Computed values

1. monoclinic VNi<sub>3</sub>Pt<sub>6</sub> intermetallic [No. 11]: DFT (r2SCAN) ρλ along the worst axis 16.8 ×10⁻¹⁶ Ω m², current spin polarization 42 %
2. orthorhombic Rh<sub>2</sub>SiSb [No. 26]: DFT (r2SCAN) average Rh Bader charge -0.68 e, average Si Bader charge 0.80 e, average Sb Bader charge 0.55 e
3. tetragonal BaLa intermetallic [No. 129]: DFT (r2SCAN) spectral reflectance R(λ) at 450 nm 60 %, spectral reflectance R(λ) at 550 nm 59 %, spectral reflectance R(λ) at 633 nm 60 %, spectral reflectance R(λ) at 650 nm 61 %
4. tetragonal BiMnSbO<sub>6</sub> [No. 102]: r²SCAN+U maximum spin moment within an atomic sphere 3.84 μ_B, total energy of the lowest non-AM ordering minus that of the lowest AM ordering -34 meV per magnetic atom
5. tetragonal CuAg<sub>3</sub>Au<sub>4</sub> intermetallic [No. 139]: DFT (r2SCAN) nearest-neighbour bond length d(Ag–Au) 2.81 angstrom, nearest-neighbour bond length d(Cu–Au) 2.81 angstrom, nearest-neighbour spacing d(Ag–Ag) 2.87 angstrom
6. triclinic RbNaSiS<sub>3</sub> [No. 2]: r²SCAN+rVV10 4p orbital population per Rb atom (occupied states) 6.0, rubidium 4p band centre (filled states only, valence band top at zero) -9.84 eV, 3p orbital population per Si atom (occupied states) 2.2, 3p orbital population per S atom (occupied states) 4.9, sulfur 3p band centre (filled states only, valence band top at zero) -1.76 eV
7. triclinic C<sub>4</sub>H<sub>6</sub>N<sub>2</sub>O<sub>4</sub> [No. 2]: r²SCAN+rVV10 elastic tensor component C<sub>44</sub> 9.2 GPa, elastic tensor component C<sub>55</sub> 17.8 GPa, elastic tensor component C<sub>66</sub> 12.5 GPa, elastic tensor component C<sub>14</sub> -1.6 GPa, elastic tensor component C<sub>15</sub> -18.4 GPa, elastic tensor component C<sub>16</sub> 2.9 GPa
8. cubic Ce<sub>6</sub>Mg<sub>23</sub>P (cerium magnesium phosphide) [No. 225]: DFT (r2SCAN) principal EFG component V<sub>zz</sub> at the P site 0.00 ×10²¹ V/m²
9. orthorhombic CaYSn<sub>2</sub> intermetallic [No. 26]: DFT (r2SCAN) (remark: metallic, and in good metals electrons carry most of the heat) bulk/shear modulus ratio 1.63, longitudinal speed of sound 4.35 km s⁻¹, sound velocity v<sub>T</sub> (shear mode) 2.53 km s⁻¹, average speed of sound 2.80 km s⁻¹, Debye temperature 273 K, minimum lattice thermal conductivity κ<sub>min</sub> 0.56 W m-1 K-1
10. tetragonal Ca<sub>2</sub>Pt<sub>3</sub>InSi<sub>4</sub> (calcium platinum indium silicide) [No. 115]: DFT (r2SCAN) DOS at E<sub>F</sub> with SOC 0.35 per eV per atom
11. orthorhombic Ag<sub>5</sub>(AsO<sub>4</sub>)F<sub>2</sub> [No. 38]: DFT (r2SCAN) 4d orbital population per Ag atom (occupied states) 9.9, silver 4d band centre (filled states only, valence band top at zero) -1.97 eV, 4s orbital population per As atom (occupied states) 0.5, arsenic 4s band centre (filled states only, valence band top at zero) -9.71 eV, 4p orbital population per As atom (occupied states) 1.2, arsenic 4p band centre (filled states only, valence band top at zero) -6.02 eV
12. cubic Rh<sub>2</sub>FeGa intermetallic [No. 225]: DFT (r2SCAN) ε<sub>2</sub>^inter(3 eV) 20, ε<sub>2</sub>^inter(5 eV) 6.4